First-principles data

When a single Al adatom on graphene under 1.5% of biaxial tension is calculated with transition-state theory on PBEsol with r²SCAN+rVV10's prefactor (remark: the same calculation in r2SCAN+rVV10 missed its lab check on barriers), the rate per path of hopping in the easiest direction (25 °C) is 8.6e+09 s⁻¹, the rate per path of hopping in the easiest direction (100 °C) is 2.6e+10 s⁻¹ and the rate per path of hopping in the easiest direction (250 °C) is 9.2e+10 s⁻¹.
We ran LAK on r²SCAN geometries on a Ga atom (bonded to 4 O; 2.62 Å from the defect) at an O vacancy holding one H (charge +1; as H on metal; the missing O was bonded to 3 Ga; nearest metals Ga at 1.9 Å, Ga at 1.9 Å, Ga at 2.6 Å, In at 3.2 Å and Ga at 3.3 Å) in indium gallium oxide (amorphous, 1 In per 2 Ga) (remark: such values missed their lab check; a learned potential made the glass) and found that its quadrupole coupling C_Q of ⁷¹Ga is 13.7 MHz.
We ran LAK on r²SCAN geometries on an O atom (of a hydroxyl; neighbours In at 2.28 Å (which has 6 O), In at 2.36 Å (6 O), In at 2.53 Å (4 O); H at 0.995 Å; 0.99 Å from the defect) at interstitial H (charge -1; as a hydroxyl; nearest metals In at 2.4 Å, In at 2.7 Å, In at 2.7 Å, In at 2.8 Å and Zn at 2.8 Å) in indium zinc oxide (amorphous, 2 In per 1 Zn) (remark: such values missed their lab check; a learned potential made the glass; the structure isn't a minimum in HSE06; it may ionize in a larger cell; metals trap two of the electrons, and in HSE06 such forms are almost never as stable as charge +1) and found that its quadrupole coupling C_Q of ¹⁷O is -5.10 MHz and its field-gradient asymmetry η is 0.35.
We ran RPBE//r²SCAN+rVV10 on the reaction TiCl4 → TiCl3* + Cl* (dissociative adsorption) on clean Nb(110) (slab model with a 1.23 nm² lateral cell) (remark: not checked against measurements; a more strongly bound state lies off this path) and found that its adsorption energy before reaction (negative if bound) is -2.06 eV.
When SiH3(NiPr2) adsorbate on a clean GaN(10-10) substrate (coverage 1.01 × 10¹⁴ cm⁻², molecular state) is calculated with HSE06-D3//r²SCAN+rVV10 (remark: not checked against measurements; at best metastable, as a reacted form is lower in r2SCAN+rVV10), the adsorption energy (negative if bound) is -1.51 eV.
We ran DFT-PBEsol on a vacancy–Ti defect pair (V_Ca–Ti_Ca) in fluorite calcium difluoride (in the most stable geometry along its diffusion pathway) (remark: a rival form or path lies close; not checked against measurements) and found that its relaxation volume (charge 0) is 7.4 Å³.
When sphalerite-structure AlN:(Ga,Y) with 16.7 at.% Ga and 16.7 at.% Y relative to all cations (0 GPa, Al32Ga8Y8N48 quasirandom supercell, single configuration) is calculated with DFT-PBEsol (remark: not checked against measurements), the energy relative to the wurtzite phase is 49.5 meV per formula unit.
When the gas-phase proton-transfer reaction Ru(OH)Cl(CO)3 + H2O → Ru(OH)2(CO)3 + HCl is calculated with collision-limit rate theory on r²SCAN-D4//ωB97X-D3(BJ) (remark: the same calculation in ωB97M-V missed its lab check on rates; no saddle was found, and the real rate may be far lower), the log10 of an upper bound on the rate constant in cm³ molecule⁻¹ s⁻¹ (100 °C, high-pressure limit) is -20.1, the log10 of an upper bound on the rate constant in cm³ molecule⁻¹ s⁻¹ (200 °C, high-pressure limit) is -17.8, the log10 of an upper bound on the rate constant in cm³ molecule⁻¹ s⁻¹ (300 °C, high-pressure limit) is -16.3 and the log10 of an upper bound on the rate constant in cm³ molecule⁻¹ s⁻¹ (400 °C, high-pressure limit) is -15.2.
When an N atom (in C7H10NZr; bonded to 2 C and Zr, and to Zr of the surface) of the adsorbed product of the step O-Zr(C5H5)(NMe2)2* → O-Zr(C5H5)(NMeCH2)* + HNMe2 (earlier: ZrCp(NMe2)3 binds at O-H and loses NMe2 as HNMe2) on hydroxylated monoclinic ZrO2(-111), with 4.5 bridging OH per nm² (coverage 0.75 per nm²) is calculated with HSE06 ΔSCF on r²SCAN+rVV10 geometries (remark: its lab check passed, but had no case like this; the product may have lower forms), the core-level N 1s binding energy (from the vacuum level of the adsorbate-free surface, calibrated to one measured line) is 402.30 eV.
When a free-standing (-111) film of 6 cation layers cut from monoclinic (P21/c) Hf0.5Zr0.5O2 (Hf and Zr in alternate planes, bare, doped with 2 Sc for Hf and 1 O vacancy per 44 Å² cell, dopants in the second cation layer) is calculated with r²SCAN+rVV10 (remark: not checked against measurements; includes a move of the O vacancy to the surface), the mean effective coordination number of Sc is 6.6, the mean bond length of Sc is 2.171 Å, the mean Bader charge of Sc is 2.12 e, the shortest distance from Sc to Sc is 3.39 Å, the shortest distance from Sc to O vacancy is 4.50 Å and the mean change in the bond vectors far from the dopants is 0.05 Å.
We ran DD-PBE0 on HSE06 geometries on a vacancy–Ge defect pair (V_N–Ge_Al) in aluminium nitride (charge -3, spin 1/2, about Cs symmetry, nucleus: Al with 3 N at 1.90 to 1.93 Å and 1 Ge at 2.34 Å, 2.34 Å from the atom with the most spin, mean of 2 alike) and found that its quadrupole coupling eQVzz/h of ²⁷Al is -5.23 MHz and its net spin on the atom (in its Voronoi cell) is 0.110 electrons.
When a Zn atom (bonded to 4 O at 1.88 to 2.12 Å) in gallium zinc oxide (amorphous, 1 Ga per 5 Zn) (non-defective cell, melt-quench realization 3) is calculated with HSE06 on r²SCAN geometries (remark: such values missed their lab check; a learned potential made the glass), the quadrupole coupling C_Q of ⁶⁷Zn is 26.0 MHz.
We ran r²SCAN+rVV10 on a rutile TiO2 supercell (16 formula units) with 1 La substituting for Ti and 1 Cl for O (lowest-energy config. found, stress = 0, SG Cm, ideal rutile axes, a ≤ b) (remark: not checked against measurements; the rutile cell can't hold a distortion that may lower it; its symmetry isn't settled) and found that its lattice constant a is 4.714 Å, its lattice constant b is 4.714 Å, its lattice constant c is 3.019 Å, its volume per formula unit is 33.46 Å³ and its largest deviation of a cell angle from 90° is 4.0 degrees.
We ran hybrid DFT (HSE06) on a Si vacancy near the interface of SiO2 on Si0.5Ge0.5(001) strained to Si (7.9 Å into the Si0.5Ge0.5 from interface 1, at a site bonded to 2 Ge + 2 Si) (remark: one site in one model; this method missed its lab check) and found that its transition level above valence band of Si0.5Ge0.5 (0/-1) is 0.25 eV, its transition level below conduction band of Si0.5Ge0.5 (0/-1) is 0.49 eV, its transition level above valence band of amorphous SiO2 (0/-1) is 4.21 eV, its transition level below conduction band of amorphous SiO2 (0/-1) is 3.26 eV, its transition level above valence band of Si0.5Ge0.5 (-1/-2) is 0.50 eV and its transition level below conduction band of Si0.5Ge0.5 (-1/-2) is 0.24 eV.
We ran rev-vdW-DF2 on NH2NH on Ru(10-15) with 2.2 TMM nm⁻² preadsorbed (1.35 nm² cell, tmm: trimethylenemethane) (remark: the layer rearranges into a lower form than its reference; the search may have missed a lower arrangement of the layer) and found that its net Bader charge on the adsorbate is -0.32 e, its work function change on adsorption is -0.48 eV and its highest harmonic wavenumber of the adsorbate is 3351 cm-1.
We ran PBE0-D3(BJ)/SMD//B3LYP-D4 with no outer waters on the aqueous conversion of [Y(C3H2O4)2(H2O)5]⁻ (square antiprismatic, singlet, ligand bound by 3 carboxyl O) to [Y(C3H2O4)2(H2O)6]⁻ (dodecahedral, singlet, ligand bound by 2 carboxyl O) (balanced by liquid water; ligand, in any protonation state: malonate) (remark: not checked against measurements) and found that its standard Gibbs energy change at 25 °C is 19.9 kJ/mol.
We ran r²SCAN+rVV10 on Al substituted for Si at the coincidence interface of bilayer graphene on Pnma NiSi(010) (substituting for Si 1.4 Å from the interface plane, one solute atom per 1.13 nm², matched at 4:21 surface cells, rotated by 12.6°, graphene strained by 2.4% and 1%) (remark: not checked against measurements; an idealized interface, with no sites tried inside the graphene) and found that its segregation energy from a substitutional site in bulk NiSi (negative if bound) is -0.13 eV.
When N on O's site with added H near the interface of amorphous SiO2 on amorphous InGaZnO4 (6.5 Å into the amorphous InGaZnO4 from interface 1) is calculated with DFT (r2SCAN) (remark: one site in one model; one charge is only metastable; the glass itself may hold the carrier; the passivant doesn't stay bonded at the defect; includes a wider rearrangement of the stack; an unsure charge correction; the same calculation in HSE06 missed its lab check), the transition level above valence band of amorphous InGaZnO4 (+5/+4) is 2.42 eV.
We ran transition-state theory on r²SCAN+rVV10 on the reaction Sn-O + NH3 → Sn-NH2 + H-O of one molecule with one Sn-O bond in ZnSnO3 glass (for one 2.03 Å Sn–O linkage taken as typical, its attacked Sn having 6 bonds to O and its outgoing O having 1 to Zn and 2 to Sn, at 106° and 128° to the linkage) (remark: not checked against measurements; a learned potential made the glass; other bonds change too; includes the molecule's move from another atom, where it may react more easily; rough, as the saddle's unstable mode wasn't resolved; a higher saddle may lie on the way; no tunnelling or back reaction) and found that its log10 of the prefactor in s⁻¹ (including the zero-point term, 25 °C) is 14.3, its log10 of the prefactor in s⁻¹ (including the zero-point term, 400 °C) is 13.7 and its log10 of the prefactor in s⁻¹ (including the zero-point term, 900 °C) is 13.5.
When the reaction O-SiH2I* + H2O → O-SiH2(OH)* + HI (co-reactant's ligand exchange; following O-H* + SiH2I2 → O-SiH2I* + HI; the grafted Si is bonded to one O of the surface) on α-cristobalite SiO2(101) terminated by 4.9 non-geminal single silanol groups per nm² (slab model with a 1.63 nm² lateral cell) is calculated with transition-state theory on ωB97M-V//r²SCAN+rVV10 with a CCSD(T) cluster correction (remark: r2SCAN+rVV10 missed its lab check on barriers), the log10 of the rate constant of crossing the barrier in s⁻¹ (from the adsorbed state, 300 °C) is 5.9 and the log10 of the rate constant of crossing the barrier in s⁻¹ (from the adsorbed state, 400 °C) is 6.8.
When a bilayer of GaSe-type Ga2SSe (S-Ga-Ga-Se from the bottom) on GaS in AbbA BaaB stacking (sites labeled bottom to top, uppercase for anions and lowercase for cations, strained to the same lattice parameter) is calculated with optB86b-vdW (remark: not checked against measurements; sensitive to the choice of valence shells), the interlayer spacing between the facing atomic planes is 3.145 Å.
When the first intermediate in the aqueous cleavage of the Si-O bond of Si(NH2)3-OSiH3 (a cluster model of silicon oxynitride) by HF2⁻ with NH4⁺ (3 further explicit waters, etchant at 1 mol/L, its parts already together, associative path; at this point: adduct) is calculated with B3LYP-D4/C-PCM, the Si-O distance (bond to the leaving group) is 1.683 Å, the Si-F distance (new bond) is 1.729 Å and the angle between the new bond and the bond to the leaving group is 92 degrees.
We ran r²SCAN on HSE06 geometries on a H–Ti defect pair (H_i–Ti_Hf) in hafnium(IV) oxide in Pca2_1 (charge +2, spin 1/2, about C1 symmetry, nucleus: Ti with 7 O at 1.89 to 2.43 Å and 1 H at 2.33 Å, part of the defect, 2.07 Å from the atom with the most spin) (remark: the electron may be partly the host's own) and found that its net spin on the atom (in its Voronoi cell) is -0.038 electrons.
When the band of the skeletal bend at Si bonded to two C, N and O (mixed with the skeletal bend at N bonded to two C and Si; In-O stretch of OH bonded to Ga and In; one mode per cell) at the reacting site before the step O-H* + O-SiMe2(NMe2)* → (O)2SiMe2* + HNMe2 (earlier: SiMe2(NMe2)2 binds at O-H and loses NMe2 as HNMe2) on amorphous InGaZnO4 surface with 6.9 OH groups per nm² (computational cell 1.2 nm² in area) is calculated with r²SCAN+rVV10 (remark: not checked against measurements; one small patch, and a learned potential made the glass; less sure, as it couples to atoms that were held), the infrared intensity (per cell, field normal to the surface) is 11 km/mol.